{"compound": "A15 trimolybdenum silicide", "space_group": "Pm-3n", "system": "gadolinium at the molybdenum position, 1 out of 24", "method": "HSE06", "average DOS within approximately ±0.4 eV of the Fermi level [states/eV per atom]": 0.393, "DOS spin polarization near EF [%]": -0.82, "net magnetic moment of the simulation cell (spin only) [Bohr magnetons]": 6.929, "highest spin moment of any atom [Bohr magnetons]": 7.004}
{"compound": "Hf2Zr2Al2C5", "space_group": "Cm", "system": "Fe substituting for Al (4-fold site), 1 in 6", "method": "TPSS", "average DOS within approximately ±0.4 eV of the Fermi level [states/eV per atom]": 0.352}
{"compound": "Hf2ZrAgN", "space_group": "P2/m", "system": "carbon at the nitrogen position, 1 out of 6", "method": "TM", "average DOS within approximately ±0.4 eV of the Fermi level [states/eV per atom]": 0.519}
{"compound": "UV2", "space_group": "Fd-3m", "system": "neutral U vacancy, 24-atom cell", "method": "PBEsol+SOC", "remark": "doubtful: the average over energy may be far from the value at the Fermi level itself, and can even change the other way", "average DOS within approximately ±0.4 eV of the Fermi level [states/eV per atom]": 1.948}
{"compound": "Ta2Co", "space_group": "I4/mcm", "system": "indium at the tantalum position, 1 out of 16", "method": "HSE06", "average DOS within approximately ±0.4 eV of the Fermi level [states/eV per atom]": 0.628}
{"compound": "YbBi2O4I", "space_group": "P4/mmm", "system": "neutral bismuth on the iodine site, simulation box of 32 atoms", "method": "r²SCAN", "remark": "doubtful", "average DOS within approximately ±0.4 eV of the Fermi level [states/eV per atom]": 1.510}
{"compound": "Pb2TiNbO6", "space_group": "Fm-3m", "method": "SCAN+rVV10", "average DOS within approximately ±0.4 eV of the Fermi level [states/eV per atom]": 0.281}
{"compound": "CeCoSi2", "space_group": "Cmcm", "system": "gallium at the silicon position (3-fold site), 1 out of 16", "method": "SOGGA", "remark": "doubtful: the result may have an error that comes from the set-up or the analysis", "average DOS within approximately ±0.4 eV of the Fermi level [states/eV per atom]": 1.167}
{"compound": "Sc2TiRh5B2", "space_group": "P4/mbm", "system": "Ta substituting for Sc, 1 in 8", "method": "r2SCAN+SOC", "average DOS within approximately ±0.4 eV of the Fermi level [states/eV per atom]": 0.367}
{"compound": "Pd5Cu2Sb", "space_group": "C2/m", "system": "neutral antimony-site vacancy, simulation box of 32 atoms", "method": "HSE06", "remark": "doubtful: the average over energy may be far from the value at the Fermi level itself, and can even change the other way", "average DOS within approximately ±0.4 eV of the Fermi level [states/eV per atom]": 0.294}
{"compound": "CoPd", "space_group": "P3m1", "system": "Ir substituting for Co (site 3 of 3), 8.33% Ir", "method": "HISS", "remark": "doubtful: the cells may be in different spin or electronic states, so their differences needn't come from the stated change", "average DOS within approximately ±0.4 eV of the Fermi level [states/eV per atom]": 0.266, "DOS spin polarization near EF [%]": -17.56, "net magnetic moment of the simulation cell (spin only) [Bohr magnetons]": 28.01, "highest spin moment of any atom [Bohr magnetons]": 2.478}
{"compound": "Y3Rh4In7", "space_group": "P-1", "method": "optB88-vdW", "average DOS within approximately ±0.4 eV of the Fermi level [states/eV per atom]": 0.578}
{"compound": "Ca2MgNi2", "space_group": "C2/m", "method": "vdW-DF3-opt2", "average DOS within approximately ±0.4 eV of the Fermi level [states/eV per atom]": 0.486}
{"compound": "BaPtGaSn2", "space_group": "I4mm", "system": "europium at the barium position, 1 out of 5", "method": "HSE06", "average DOS within approximately ±0.4 eV of the Fermi level [states/eV per atom]": 0.293, "DOS spin polarization near EF [%]": -0.18, "net magnetic moment of the simulation cell (spin only) [Bohr magnetons]": 7.006, "highest spin moment of any atom [Bohr magnetons]": 7.002}
{"compound": "SnSi6CGe6", "space_group": "P1", "system": "neutral silicon-site vacancy (site 3 of 6), simulation box of 28 atoms", "method": "r2SCAN+SOC", "average DOS within approximately ±0.4 eV of the Fermi level [states/eV per atom]": 0.190}
{"compound": "TaCrP", "space_group": "P31m", "method": "GGA-PBEsol", "average DOS within approximately ±0.4 eV of the Fermi level [states/eV per atom]": 0.723, "DOS spin polarization near EF [%]": 9.68, "highest spin moment of any atom [Bohr magnetons]": 0.181}
{"compound": "Y3RhAg2Ga3", "space_group": "P-62m", "method": "GGA-PBEsol", "average DOS within approximately ±0.4 eV of the Fermi level [states/eV per atom]": 0.778, "G_VRH [GPa]": 27.03, "Young's modulus (Voigt–Reuss–Hill average) [GPa]": 73.80, "elastic tensor component C11 [GPa]": 122.2, "elastic tensor component C12 [GPa]": 64.57, "elastic tensor component C13 [GPa]": 84.80}
{"compound": "Sn2AsTe", "space_group": "R3m", "system": "aluminum at the arsenic position, 1 out of 7", "method": "GGA-PBEsol", "average DOS within approximately ±0.4 eV of the Fermi level [states/eV per atom]": 0.392}
{"compound": "Ta2FeB2", "space_group": "P4/mbm", "system": "neutral boron-site vacancy, simulation box of 30 atoms", "method": "mTASK", "average DOS within approximately ±0.4 eV of the Fermi level [states/eV per atom]": 0.330, "DOS spin polarization near EF [%]": 1.57, "net magnetic moment of the simulation cell (spin only) [Bohr magnetons]": 12.32, "highest spin moment of any atom [Bohr magnetons]": 2.607}
{"compound": "Ag9Zn2Ga", "space_group": "P4/mmm", "method": "r2SCAN+D4", "average DOS within approximately ±0.4 eV of the Fermi level [states/eV per atom]": 0.288}
{"compound": "Y4PtGa3", "space_group": "Cm", "system": "neutral platinum on the yttrium site (next to 5 Ga and 2 Pt), simulation box of 32 atoms", "method": "HISS", "average DOS within approximately ±0.4 eV of the Fermi level [states/eV per atom]": 0.501}
{"compound": "Y2Pd4CuGa3", "space_group": "P-4m2", "system": "neutral gallium on the copper site, simulation box of 40 atoms", "method": "GGA-PBEsol", "average DOS within approximately ±0.4 eV of the Fermi level [states/eV per atom]": 0.534}
{"compound": "B6C", "space_group": "R-3m", "method": "r2SCAN+D3(BJ)-ATM", "average DOS within approximately ±0.4 eV of the Fermi level [states/eV per atom]": 0.148}
{"compound": "full-Heusler MnFe2Si", "system": "gold at the iron position, 1 out of 16", "method": "r²SCAN", "remark": "doubtful", "average DOS within approximately ±0.4 eV of the Fermi level [states/eV per atom]": 0.707, "DOS spin polarization near EF [%]": 82.91, "net magnetic moment of the simulation cell (spin only) [Bohr magnetons]": 27.01, "highest spin moment of any atom [Bohr magnetons]": 2.927}